First-principles data

Formula & System & Functional & Remark & Result \\
\hline
bare TiN(100) & H2 adsorbed on a full inhibitor layer of methanethiol (bound by MeSH → CH3S* + ½ H2; 6.2 per nm²), 1.78 nm² cell, gas at 10 Pa & transition-state theory on optB88-vdW//r2SCAN+rVV10 & r2SCAN+rVV10 missed its lab check on layers' densities and losses & log10 of the equilibrium fractional coverage by the intact molecule, ignoring reactions (250 °C) -10.2 \\
amorphous HfO2 with 6.7 OH per nm² & tetrakis(dimethylamido)hafnium adsorbed on a full inhibitor layer of pinacolborane (bound by HBpin + H* → BC6H12O2* + H2; 3.3 per nm²), 1.19 nm² cell, gas at 10 Pa & transition-state theory on ωB97M-V//r2SCAN+rVV10 & not checked against measurements; one patch of a glass that a learned potential made; with estimated vibrations & log10 of the equilibrium fractional coverage by the intact molecule, ignoring reactions (250 °C) -8.7 \\
amorphous Si3N4 with 4.3 NH2 and 4.3 NH per nm² & reaction [C8H18O3P]* + Ru(tmm)(CO)3 → [C8H18O3P]Ru(tmm)(CO)2* + CO (Ru(tmm)(CO)3 = tricarbonyl(trimethylenemethane)ruthenium) at a full inhibitor layer of octylphosphonic acid (bound by OctPO3H2 + NH2* → PC8H18O3* + NH3; 4.3 per nm²), less one molecule per cell,, 1.16 nm² cell & r2SCAN+rVV10 & not checked against measurements; a lower path may exist; a structure isn't fully relaxed; energies may be too low, as the slab itself rearranged; from a constrained structure, not a true saddle; its edge-sharing tetrahedra may be unusually reactive; one patch of a glass that a learned potential made; the reference layer relaxed to a lower form; the slab has a lower form & transition-state energy (relative to the separated reactants) 4.46 eV; activation barrier (from the adsorbed state) 5.16 eV \\
a-SiO$_2$ slab with 4.1 surface OH per nm² & reaction O-H* + MoO2Cl2 → O-MoO2Cl* + HCl at a full inhibitor layer of (dimethylamino)dimethyl(octyl)silane (bound by SiMe2(nOct)(NMe2) + H* → SiC10H23* + C2H7N; 2.8 per nm²), 1.45 nm² cell & ωB97M-V//r2SCAN+rVV10 & not checked against measurements; an unconfirmed saddle; one patch of a glass that a learned potential made; the slab has a lower form & transition-state energy (relative to the separated reactants) 1.34 eV; activation barrier (from the adsorbed state) 2.07 eV \\
clean Ru(10-10) surface & reaction HfCl4 → HfCl3* + Cl* at a full inhibitor layer of (dimethylamino)trimethylsilane (bound by SiMe3(NMe2) → SiC5H14N* + ½ H2; 2.2 per nm²), 0.92 nm² cell & rev-vdW-DF2//r2SCAN+rVV10 & not checked against measurements; its electronic state is in doubt; r2SCAN+rVV10's magnetism here may be an artefact & reaction energy (from the separated reactants to the adsorbed products) -1.86 eV \\
bare Cu(110) & HfCl4 adsorbed on a full inhibitor layer of (dimethylamino)trimethylsilane (bound by SiMe3(NMe2) → SiC5H14N* + ½ H2; 1.9 per nm²), less one molecule per cell,, 1.08 nm² cell, gas at 10 Pa & transition-state theory on optB88-vdW//r2SCAN+rVV10 & not checked against measurements; the inhibitors move aside, over an unknown barrier; with estimated vibrations & log10 of the equilibrium fractional coverage by the intact molecule, ignoring reactions (250 °C) 0.0 \\
bare Mo(110) & reaction [O]* + Ru(tmm)(CO)3 → [O]Ru(tmm)(CO)2* + CO (Ru(tmm)(CO)3 = tricarbonyl(trimethylenemethane)ruthenium) at a full inhibitor layer of acetic acid (bound by AcOH → C2H3O* + O* + ½ H2; 3.9 per nm²), less one molecule per cell,, 1.54 nm² cell, gas at 10 Pa & transition-state theory on rev-vdW-DF2//r2SCAN+rVV10 & not checked against measurements; from a constrained structure, not a true saddle; the product can fall back, so it assumes a further step that takes 1 s; the top may be a constrained point on the way into the layer; with estimated vibrations & log10 of the net rate per site in s⁻¹, ignoring competing reactions (150 °C) -4.2; log10 of the net rate per site in s⁻¹, ignoring competing reactions (250 °C) -6.4; log10 of the net rate per site in s⁻¹, ignoring competing reactions (350 °C) -6.1 \\
clean W(110) surface & reaction [C2H5O]* + Ru(tmm)(CO)3 → [C2H5O]Ru(tmm)(CO)2* + CO (Ru(tmm)(CO)3 = tricarbonyl(trimethylenemethane)ruthenium) at a full inhibitor layer of ethanol (bound by EtOH → C2H5O* + ½ H2; 6.7 per nm²), 1.48 nm² cell, gas at 10 Pa & transition-state theory on rev-vdW-DF2//r2SCAN+rVV10 & not checked against measurements; from a constrained structure, not a true saddle; the final products' energy is unknown; with estimated vibrations & log10 of the net rate per site in s⁻¹, ignoring competing reactions (150 °C) -63.0; log10 of the net rate per site in s⁻¹, ignoring competing reactions (250 °C) -51.7; log10 of the net rate per site in s⁻¹, ignoring competing reactions (350 °C) -43.9 \\